DFT results

BaBi2O6 in P-31m by WC (remark: doubtful: it includes the strain energy of another functional's geometry) -> formation energy -1.43 eV per atom
InGa2B2Sb5 in R3m by r²SCAN -> formation energy 0.20 eV per atom
NaAgHgGeSSe3 in P1 by PBEsol -> formation energy -0.38 eV per atom
Ta2V2CN in P-3m1 by vdW-DF3-opt1 -> formation energy -0.81 eV per atom
Cd4Bi2O in I4/mmm by PBEsol -> formation energy -0.14 eV per atom
Ba8Ge2AsP in I4/mmm by HSE06 -> formation energy -0.76 eV per atom
MoAl2 in P4/mmm by RPA@r2SCAN -> formation energy -0.09 eV per atom
HfRu4Zn2Ge in P4/mmm by HSE06 -> formation energy -0.39 eV per atom
HfMoTi2Si4 in Pm by AM05 -> formation energy -0.73 eV per atom
GaAlAsBi in P3m1 by r²SCAN -> formation energy -0.20 eV per atom
TiSn3S6Se2 in R-3m by BLYP (remark: doubtful: it includes the strain energy of another functional's geometry) -> formation energy -0.50 eV per atom
SrAgO2 in C2/m by TM -> formation energy -1.56 eV per atom
Mg2Ti4CN in P-3m1 by SCAN -> formation energy -0.80 eV per atom
Sc3Ru2Pt in P4/mmm by HSE06 -> formation energy -1.02 eV per atom
ZrAgZn2 in Fm-3m by optB88-vdW -> formation energy -0.17 eV per atom
Ba4MgCd in P4/mmm by SevenNet-0 (machine-learned potential) -> formation energy -0.20 eV per atom